crystal & system & method & remark & result \\
\hline
Si–O bond scission by aqueous HF in the presence of H₃O⁺ for the SiH₃–OSiH₃ cluster model of hydrogen silsesquioxane (HSQ) & 1 M pre-complexed etchant, +3 explicit H2O, associative route & ωB97M-V/SMD//B3LYP-D4 & this method missed its lab check & ΔE_el(separated reactants → reactant complex) -25.2 kJ/mol; electronic energy ΔE of transition state 1 (2 hydrogen transfers and Si–F bond formation) referenced to the free reactants -3.3 kJ/mol; electronic energy change from the separated reactants to the first intermediate (adduct) -7.8 kJ/mol; electronic energy of the second transition state (hydrogen transfer) with respect to the isolated reactants -7.6 kJ/mol; electronic energy ΔE of intermediate 2 (adduct) referenced to the free reactants -32.6 kJ/mol; E_el(product complex) − E_el(separated reactants) -39.5 kJ/mol \\
HF attack on Si(OH)₂F-OH in water with cleavage of the Si-O bond & microsolvated by 3 extra waters, 1 mol/L etchant, associative route & ωB97M-V/SMD//B3LYP-D4 & this method missed its lab check & ΔE_el(separated reactants → reactant complex) -37.6 kJ/mol; electronic energy ΔE of transition state 1 (2 hydrogen transfers and Si–F bond formation) referenced to the free reactants -18.7 kJ/mol; electronic energy change from the separated reactants to the first intermediate (adduct) -53.1 kJ/mol; electronic energy of the second transition state (hydrogen transfer) with respect to the isolated reactants -38.5 kJ/mol; electronic energy ΔE of intermediate 2 (adduct) referenced to the free reactants -52.3 kJ/mol; ΔE_el of the Si–O bond-breaking transition state TS3 vs. separated reactants -46.1 kJ/mol \\
aqueous-phase reaction of F⁻ with Si(SiH₃)(OH)₂-SiH₃ (Si cluster model) that breaks the Si-Si bond & microsolvated by 3 extra waters, 1 mol/L etchant, associative route & ωB97M-V/SMD//B3LYP-D4 & this method missed its lab check & ΔE_el(separated reactants → reactant complex) -57.6 kJ/mol; electronic energy of the first transition state (Si-F bond formation) relative to the separated reactants -33.8 kJ/mol; electronic energy change from the separated reactants to the first intermediate (adduct) -48.0 kJ/mol; electronic energy of the second transition state (Si–Si bond breaking) with respect to the isolated reactants -26.7 kJ/mol; electronic energy of the bond-cleaved second intermediate (new substituent at the center) measured from the reactants at infinite separation -42.8 kJ/mol; electronic energy of the third transition state (hydrogen transfer) with respect to the separated reactants -33.3 kJ/mol \\
aqueous oxidation of the Si-H bond of Si(OH)-H on an edge of a ten-atom cage cut from silicon and capped with H, as on a (100) face (a cluster model of silicon) by peracetic acid & stepwise oxidation mechanism, 3 additional explicit waters, etchant concentration 1 mol/L & ωB97M-V/SMD//B3LYP-D4 & this method missed its lab check & ΔE_el(separated reactants → reactant complex) -43.3 kJ/mol; electronic energy ΔE of transition state 1 (3 hydrogen transfers and Si–O bond formation) referenced to the free reactants 15.7 kJ/mol; ΔE_elec of the intermediate (adduct) vs. separated reactants -26.3 kJ/mol; electronic energy of the second transition state relative to the separated reactants (H-O forms, Si-H breaks, O-O breaks and 3 H transfers) 36.4 kJ/mol; E_el(product complex) − E_el(separated reactants) -496.6 kJ/mol \\
aqueous-phase scission of the Si-C linkage by F⁻ in the Si(OH)F₂-CH₃ cluster representing a low-κ organosilicate dielectric & microsolvated by 3 extra waters, 1 mol/L etchant, associative route & ωB97M-V/SMD//B3LYP-D4 & this method missed its lab check & ΔE_el(separated reactants → reactant complex) -46.3 kJ/mol; electronic energy of the first transition state (Si-F bond formation) relative to the separated reactants -35.5 kJ/mol; ΔE_elec of the intermediate (adduct) vs. separated reactants -62.7 kJ/mol; electronic energy of the second transition state relative to the separated reactants (Si-O forms, Si-C breaks and H transfer) 81.4 kJ/mol; E_el(product complex) − E_el(separated reactants) -160.9 kJ/mol \\
aqueous cleavage of the Si-O bond of Si-OH at a corner of the cube Si8O12, whose other corners bear H (a cluster model of SiO2) by HF with H3O⁺ & 1 M pre-complexed etchant, +3 explicit H2O, associative route & ωB97M-V/SMD//B3LYP-D4 & this method missed its lab check & ΔE_el(separated reactants → reactant complex) -37.2 kJ/mol; electronic energy ΔE of transition state 1 (2 hydrogen transfers and Si–F bond formation) referenced to the free reactants -0.2 kJ/mol; electronic energy change from the separated reactants to the first intermediate (adduct) -45.4 kJ/mol; electronic energy of the second transition state (hydrogen transfer) with respect to the isolated reactants -49.2 kJ/mol; electronic energy ΔE of intermediate 2 (adduct) referenced to the free reactants -63.7 kJ/mol; ΔE_el of the Si–O bond-breaking transition state TS3 vs. separated reactants -16.3 kJ/mol \\
cleavage of the Si–O bond by aqueous OH⁻ in the Si(OSiH₃)₂(OCH₃)-OSiH₃ cluster model of SiO₂ & microsolvated by 3 extra waters, 1 mol/L etchant, associative route & ωB97M-V/SMD//B3LYP-D4 & this method missed its lab check & ΔE_el(separated reactants → reactant complex) -32.2 kJ/mol; electronic energy of the first transition state (Si-O bond formation) relative to the separated reactants -26.5 kJ/mol; ΔE_elec of the intermediate (adduct) vs. separated reactants -95.5 kJ/mol; electronic energy of the second saddle point (Si-O breaking) relative to the separated-reactant asymptote -57.1 kJ/mol; E_el(product complex) − E_el(separated reactants) -86.4 kJ/mol \\
HF-induced splitting of the Si–N bond in a water-solvated silicon nitride cluster (Si(OH)₂F-NHSiH₃) & microsolvated by 3 extra waters, 1 mol/L etchant, associative route & ωB97M-V/SMD//B3LYP-D4 & this method missed its lab check & ΔE_el(separated reactants → reactant complex) -34.8 kJ/mol; electronic energy ΔE of transition state 1 (2 hydrogen transfers and Si–F bond formation) referenced to the free reactants -18.8 kJ/mol; electronic energy change from the separated reactants to the first intermediate (adduct) -54.2 kJ/mol; electronic energy of the second transition state (hydrogen transfer) with respect to the isolated reactants -44.9 kJ/mol; electronic energy ΔE of intermediate 2 (adduct) referenced to the free reactants -83.2 kJ/mol; ΔE_el of the Si–N bond-breaking transition state TS3 vs. separated reactants -74.2 kJ/mol \\
Ga–N bond cleavage in GaCl₂(H₂O)-NH₂ (a cluster model of GaN) by H₃PO₄ in aqueous solution & 3 additional explicit water molecules, 1 M etchant, pathway in which the metal first binds the incoming group & ωB97M-V/SMD//B3LYP-D4 & this method missed its lab check; includes the metal's uptake of water; the metal may hold too few waters & ΔE_el(separated reactants → reactant complex) -48.7 kJ/mol; electronic energy of the first transition state (Ga-O bond formation) relative to the separated reactants -44.1 kJ/mol; electronic energy of the pre-cleavage intermediate bearing a new non-water ligand on the metal, referenced to the free reactants -78.7 kJ/mol; electronic energy of the second saddle point (Ga-N breaking) relative to the separated-reactant asymptote -15.8 kJ/mol; E_el(product complex) − E_el(separated reactants) -83.2 kJ/mol \\
the aqueous cleavage of the Si-N bond of Si(OSi(OH)3)(OH)2-NHSiH3 (a cluster model of nitride with silica on it) by H3PO4 & 3 further explicit waters, etchant at 1 mol/L, associative path & ωB97M-V/SMD//B3LYP-D4 & this method missed its lab check & ΔE_el(separated reactants → reactant complex) -66.9 kJ/mol; electronic energy of the first transition state (Si-O bond formation) relative to the separated reactants -53.4 kJ/mol; ΔE_elec of the intermediate (adduct) vs. separated reactants -93.0 kJ/mol; electronic energy of the second saddle point (Si-N breaking) relative to the separated-reactant asymptote -77.0 kJ/mol; E_el(product complex) − E_el(separated reactants) -125.0 kJ/mol \\
aqueous cleavage of the Si-O bond of Si(C(CH3)3)(OH)2-OSiH3 (a cluster model of a low-k film or a silane's monolayer) by F⁻ & microsolvated by 3 extra waters, 1 mol/L etchant, associative route & ωB97M-V/SMD//B3LYP-D4 & this method missed its lab check & ΔE_el(separated reactants → reactant complex) -56.7 kJ/mol; electronic energy of the first transition state (Si-F bond formation) relative to the separated reactants -16.3 kJ/mol; ΔE_elec of the intermediate (adduct) vs. separated reactants -31.0 kJ/mol; electronic energy of the second saddle point (Si-O breaking) relative to the separated-reactant asymptote -1.0 kJ/mol; E_el(product complex) − E_el(separated reactants) -34.2 kJ/mol \\
neutral Ga–O bond hydrolysis in GaF₂(H₂O)–OGa(OH)₂(H₂O) (Ga₂O₃ cluster model) in water & neat H₂O, hydrolytic route, 3 added explicit H₂O & ωB97M-V/SMD//B3LYP-D4 & this method missed its lab check; includes the metal's uptake of water; the metal may hold too few waters; forms with a further bridge, which can be much lower, were left out & ΔE_el(separated reactants → reactant complex) -103.3 kJ/mol; electronic activation energy ΔE‡ for breaking the Ga–O bond, referenced to infinitely separated reactants -55.3 kJ/mol; E_el(product complex) − E_el(separated reactants) -73.8 kJ/mol \\
F⁻-mediated aqueous-phase reaction of H2O with the silicon cluster model SiH₂(SiH₃)-SiH₃ that breaks the Si–Si bond & microsolvated by 3 additional H2O, c(etchant) = 1 mol/L, direct path without an adduct & ωB97M-V/SMD//B3LYP-D4 & this method missed its lab check & ΔE_el(separated reactants → reactant complex) -22.5 kJ/mol; ΔE_elec(separated reactants → IM, bond cleaved, new group on the centre) 47.0 kJ/mol; electronic energy of the second transition state (hydrogen transfer) with respect to the isolated reactants 62.7 kJ/mol; E_el(product complex) − E_el(separated reactants) -91.5 kJ/mol \\
the aqueous oxidation of the Ge-H bond of Ge(SiH3)2F-H (a cluster model of SiGe) by peracetic acid & 3 further explicit waters, etchant at 1 mol/L, multistep oxidation & ωB97M-V/SMD//B3LYP-D4 & this method missed its lab check & ΔE_el(separated reactants → reactant complex) -37.5 kJ/mol; ΔE_elec of the intermediate (adduct) vs. separated reactants -44.8 kJ/mol; E_el(product complex) − E_el(separated reactants) -431.5 kJ/mol \\
aqueous cleavage of the Si-O bond of SiF-O at a corner of the cage Si4O6, whose other corners bear H (a cluster model of SiO2) by water & pure water, 3 explicit water molecules added, via the associative pathway & ωB97M-V/SMD//B3LYP-D4 & this method missed its lab check & ΔE_el(separated reactants → reactant complex) -24.0 kJ/mol; electronic energy of the first transition state (Si-O bond formation) relative to the separated reactants -18.7 kJ/mol; electronic energy change from the separated reactants to the first intermediate (adduct) -36.9 kJ/mol; electronic energy of the second transition state (hydrogen transfer) with respect to the isolated reactants -22.3 kJ/mol; electronic energy ΔE of intermediate 2 (adduct) referenced to the free reactants -38.2 kJ/mol; relative electronic energy of TS3 (Si–O scission with H transfer, separated reactants = 0) -24.4 kJ/mol \\
aqueous cleavage of the Si-H bond of Si(SiH3)(CH3)(OH)-H (a cluster model of silicon with carbon) by F⁻ & microsolvated by 3 extra waters, 1 mol/L etchant, associative route & ωB97M-V/SMD//B3LYP-D4 & this method missed its lab check & ΔE_el(separated reactants → reactant complex) -43.3 kJ/mol; electronic energy of the first transition state (Si-F bond formation) relative to the separated reactants -14.5 kJ/mol; electronic energy change from the separated reactants to the first intermediate (adduct) -25.5 kJ/mol; electronic energy of the second saddle point (Si-H breaking) relative to the separated-reactant asymptote 21.3 kJ/mol; electronic energy of the bond-cleaved second intermediate (new substituent at the center) measured from the reactants at infinite separation 11.6 kJ/mol; electronic energy of the third transition state (hydrogen transfer) with respect to the separated reactants 16.8 kJ/mol \\
aqueous cleavage of the Si-O bond of Si(OH)-O at a corner of the cube Si8O12, whose other corners bear H (a cluster model of SiO2) by water & pure water, 3 explicit water molecules added, via the associative pathway & ωB97M-V/SMD//B3LYP-D4 & this method missed its lab check & ΔE_el(separated reactants → reactant complex) -37.1 kJ/mol; electronic energy of the first transition state (Si-O bond formation) relative to the separated reactants 2.8 kJ/mol; ΔE_elec of the intermediate (adduct) vs. separated reactants -1.4 kJ/mol; relative electronic energy of TS2 (Si–O scission with 4 H transfers, separated reactants = 0) 45.7 kJ/mol; E_el(product complex) − E_el(separated reactants) -35.0 kJ/mol \\
the aqueous cleavage of the Si-O bond of SiF3-OSi(OH)F2 (a cluster model of SiO2) by acid hydrolysis with H3O⁺ & 3 further explicit waters, etchant at 1 mol/L, associative path & ωB97M-V/SMD//B3LYP-D4 & this method missed its lab check; probably too high, as the hydronium must stay beside the bond & ΔE_el(separated reactants → reactant complex) -38.4 kJ/mol; electronic energy of the first transition state (Si-O bond formation) relative to the separated reactants -29.7 kJ/mol; ΔE_elec of the intermediate (adduct) vs. separated reactants -44.7 kJ/mol; relative electronic energy of TS2 (Si–O scission with 2 H transfers, separated reactants = 0) 11.7 kJ/mol; E_el(product complex) − E_el(separated reactants) -22.0 kJ/mol \\
the aqueous cleavage of the Si-C bond of Si(OSiH3)3-CH3 (a cluster model of a low-k organosilicate) by OH⁻ with N(CH3)4⁺ & 3 further explicit waters, etchant at 1 mol/L, its parts already together, associative path & ωB97M-V/SMD//B3LYP-D4 & this method missed its lab check & ΔE_el(separated reactants → reactant complex) -36.3 kJ/mol; electronic energy of the first transition state (Si-O bond formation) relative to the separated reactants -24.0 kJ/mol; ΔE_elec of the intermediate (adduct) vs. separated reactants -70.3 kJ/mol; electronic energy of TS2 (Si-C bond cleavage and H transfer) relative to the separated reactants 58.5 kJ/mol; E_el(product complex) − E_el(separated reactants) -168.9 kJ/mol \\
the aqueous oxidation of the Ga-As bond of Ga(OH)2(H2O)-AsH2 (a cluster model of GaAs) by HO2⁻ & 3 further explicit waters, etchant at 1 mol/L, multistep oxidation & ωB97M-V/SMD//B3LYP-D4 & this method missed its lab check; includes the metal's uptake of water; the metal may hold too few waters & ΔE_el(separated reactants → reactant complex) -118.8 kJ/mol; electronic energy of the first intermediate relative to the separated reactants (with the bond whole and no new group other than water on the metal after the oxidant has split) -369.0 kJ/mol; electronic energy of TS2 (Ga–O bond formation) relative to separated reactants -341.1 kJ/mol; electronic energy of the second intermediate relative to the separated reactants (with the bond whole and a new group other than water on the metal after the oxidant has split) -345.7 kJ/mol; electronic energy of the third transition state relative to the separated reactants (Ga-As breaks and 2 H transfers) -323.7 kJ/mol; E_el(product complex) − E_el(separated reactants) -432.8 kJ/mol \\
the aqueous cleavage of the Sn-O bond of Sn(OH)3-OSn(OH)3 (a cluster model of SnO2) by F⁻ & 4 further explicit waters, etchant at 1 mol/L, a path on which the metal first binds the new group & ωB97M-V/SMD//B3LYP-D4 & this method missed its lab check; includes the metal's uptake of water; the metal may hold too few waters; forms with a further bridge, which can be much lower, were left out & ΔE_el(separated reactants → reactant complex) -169.2 kJ/mol; electronic energy ΔE of transition state 1 (2 hydrogen transfers and Sn–F bond formation) referenced to the free reactants -118.2 kJ/mol; electronic energy of INT1 (scissile bond intact, new group other than water bound to the metal) relative to the isolated reactants -153.3 kJ/mol; TS2 electronic energy (2 × H transfer, vs. free reactants) -144.2 kJ/mol; relative electronic energy of intermediate 2 with the bond uncleaved and a new ligand other than water at the metal center (separated reactants = 0) -200.4 kJ/mol; ΔE_el of the Sn–O bond-breaking transition state TS3 vs. separated reactants -152.8 kJ/mol \\
Si–Cl bond cleavage in Si(OH)₃-Cl via acid hydrolysis with H₃O⁺ in water & microsolvated by 3 extra waters, 1 mol/L etchant, associative route & ωB97M-V/SMD//B3LYP-D4 & this method missed its lab check; probably too high, as the hydronium must stay beside the bond & ΔE_el(separated reactants → reactant complex) -37.2 kJ/mol; electronic energy of the first transition state (Si-O bond formation) relative to the separated reactants -11.4 kJ/mol; ΔE_elec of the intermediate (adduct) vs. separated reactants -27.1 kJ/mol; electronic energy of TS2 (Si-Cl bond cleavage and H transfer) relative to the separated reactants -10.2 kJ/mol; E_el(product complex) − E_el(separated reactants) -50.0 kJ/mol \\
the aqueous cleavage of the Si-H bond of Si(GeH3)2F-H (a cluster model of SiGe) by HF & 3 further explicit waters, etchant at 1 mol/L, associative path & ωB97M-V/SMD//B3LYP-D4 & this method missed its lab check & ΔE_el(separated reactants → reactant complex) -26.1 kJ/mol; electronic energy of TS1 (Si–F bond formation and H transfer) relative to the separated reactants -20.6 kJ/mol; ΔE_elec of the intermediate (adduct) vs. separated reactants -29.5 kJ/mol; TS2 electronic energy referenced to the free reactants (Si-H bond-breaking and H-transfer step) 22.7 kJ/mol; E_el(product complex) − E_el(separated reactants) -89.4 kJ/mol \\
the aqueous cleavage of the Hf-N bond of Hf(OH)3-NHHf(OH)3 (a cluster model of the oxidised surface of a nitride of Hf) by HF2⁻ & 3 further explicit waters, etchant at 1 mol/L, a path on which the metal first binds the new group & ωB97M-V/SMD//B3LYP-D4 & this method missed its lab check; includes the metal's uptake of water; the metal may hold too few waters; forms with a further bridge, which can be much lower, were left out & ΔE_el(separated reactants → reactant complex) -243.8 kJ/mol; electronic energy of the first transition state (Hf-F bond formation) relative to the separated reactants -231.9 kJ/mol; electronic energy of the pre-cleavage intermediate bearing a new non-water ligand on the metal, referenced to the free reactants -306.5 kJ/mol; electronic energy of the second saddle point (Hf-N breaking) relative to the separated-reactant asymptote -233.8 kJ/mol; E_el(product complex) − E_el(separated reactants) -361.7 kJ/mol \\
aqueous cleavage of the Si-O bond of Si(OH)2-O in the ring Si(OH)2O(SiH2O)4 (a cluster model of SiO2) by water & pure water, 3 explicit water molecules added, via the associative pathway & ωB97M-V/SMD//B3LYP-D4 & this method missed its lab check & ΔE_el(separated reactants → reactant complex) -49.1 kJ/mol; electronic energy of the first transition state (Si-O bond formation) relative to the separated reactants -6.9 kJ/mol; electronic energy change from the separated reactants to the first intermediate (adduct) -13.1 kJ/mol; TS2 electronic energy (2 × H transfer, vs. free reactants) 18.3 kJ/mol; electronic energy ΔE of intermediate 2 (adduct) referenced to the free reactants 12.1 kJ/mol; electronic energy of the third transition state (hydrogen transfer) with respect to the separated reactants 15.5 kJ/mol \\
the aqueous cleavage of the Si-O bond of Si(OSiH3)F2-OSiH3 (a cluster model of SiO2) by water (helped by NH3) & 3 further explicit waters, etchant at 1 mol/L, associative path & ωB97M-V/SMD//B3LYP-D4 & this method missed its lab check & ΔE_el(separated reactants → reactant complex) -34.6 kJ/mol; electronic energy of TS1 (Si–O bond formation and H transfer) relative to the separated reactants -29.7 kJ/mol; ΔE_elec of the intermediate (adduct) vs. separated reactants -101.0 kJ/mol; electronic energy of the second saddle point (Si-O breaking) relative to the separated-reactant asymptote -39.3 kJ/mol; E_el(product complex) − E_el(separated reactants) -92.5 kJ/mol \\
aqueous cleavage of the Si-B bond of SiH2(OH)-BH3⁻ (a cluster model of boron-doped silicon) by HF & microsolvated by 3 additional H2O, c(etchant) = 1 mol/L, direct path without an adduct & ωB97M-V/SMD//B3LYP-D4 & this method missed its lab check & ΔE_el(separated reactants → reactant complex) -33.0 kJ/mol; electronic energy of the first transition state relative to the separated reactants (H transfer) 31.7 kJ/mol; electronic energy of the intermediate relative to the separated reactants (with the bond whole) -36.0 kJ/mol; E_el(product complex) − E_el(separated reactants) -140.8 kJ/mol \\
the aqueous cleavage of the Si-Si bond of SiH2(OH)-Si(SiH3)(GeH3)2 (a cluster model of SiGe) by F⁻ & 3 further explicit waters, etchant at 1 mol/L, associative path & ωB97M-V/SMD//B3LYP-D4 & this method missed its lab check & ΔE_el(separated reactants → reactant complex) -48.9 kJ/mol; electronic energy of the first transition state (Si-F bond formation) relative to the separated reactants -34.6 kJ/mol; electronic energy change from the separated reactants to the first intermediate (adduct) -53.3 kJ/mol; electronic energy of the second transition state (Si–Si bond breaking) with respect to the isolated reactants -15.3 kJ/mol; electronic energy of the bond-cleaved second intermediate (new substituent at the center) measured from the reactants at infinite separation -62.1 kJ/mol; electronic energy of the third transition state (hydrogen transfer) with respect to the separated reactants -32.5 kJ/mol \\
Si–N bond cleavage in Si(CH₃)(OH)₂-NHSiH₃ (a cluster model of SiCN) by F⁻ in aqueous solution & microsolvated by 3 extra waters, 1 mol/L etchant, associative route & ωB97M-V/SMD//B3LYP-D4 & this method missed its lab check & ΔE_el(separated reactants → reactant complex) -59.6 kJ/mol; electronic energy of the first transition state (Si-F bond formation) relative to the separated reactants -22.1 kJ/mol; electronic energy change from the separated reactants to the first intermediate (adduct) -38.1 kJ/mol; electronic energy of the second transition state (hydrogen transfer) with respect to the isolated reactants 6.3 kJ/mol; electronic energy ΔE of intermediate 2 (adduct) referenced to the free reactants -9.9 kJ/mol; relative electronic energy of TS3 (Si–N scission with H transfer, separated reactants = 0) -5.8 kJ/mol \\
aqueous reaction between the F⁻ anion and Si(OH)₃-CH₂CH₂SiH₃ (a cluster analogue of SiC or SiCO) that breaks the Si–C linkage & microsolvated by 3 extra waters, 1 mol/L etchant, associative route & ωB97M-V/SMD//B3LYP-D4 & this method missed its lab check & ΔE_el(separated reactants → reactant complex) -59.5 kJ/mol; electronic energy of the first transition state (Si-F bond formation) relative to the separated reactants -20.5 kJ/mol; ΔE_elec of the intermediate (adduct) vs. separated reactants -36.4 kJ/mol; electronic energy of TS2 (Si-C bond cleavage and H transfer) relative to the separated reactants 99.1 kJ/mol; E_el(product complex) − E_el(separated reactants) -134.5 kJ/mol \\
oxidation of the Ge–H bond in the Ge cluster model Ge(GeH₃)₂(OH)-H by peracetic acid in aqueous solution & concerted oxidation with 3 additional explicit waters, etchant concentration 1 mol L⁻¹ & ωB97M-V/SMD//B3LYP-D4 & this method missed its lab check & ΔE_el(separated reactants → reactant complex) -42.1 kJ/mol; E_el(product complex) − E_el(separated reactants) -433.9 kJ/mol \\
aqueous cleavage of the Si-H bond of Si(SiH3)(PH2)(OH)-H (a cluster model of silicon with phosphorus) by HF2⁻ & microsolvated by 3 extra waters, 1 mol/L etchant, associative route & ωB97M-V/SMD//B3LYP-D4 & this method missed its lab check & ΔE_el(separated reactants → reactant complex) -36.8 kJ/mol; electronic energy of the first transition state (Si-F bond formation) relative to the separated reactants -12.2 kJ/mol; ΔE_elec of the intermediate (adduct) vs. separated reactants -26.9 kJ/mol; TS2 electronic energy referenced to the free reactants (Si-H bond-breaking and H-transfer step) 1.8 kJ/mol; E_el(product complex) − E_el(separated reactants) -126.6 kJ/mol \\